Compound, Space group, System, Method, CBM depth below vacuum [eV]
PbSO3, Pnma, "(001) surface, 6.8 Å film", PBEsol, 2.69
Mg2ZnO3, No. 139, "(001) face, 19.0 Å thick layer", r2SCAN, 1.81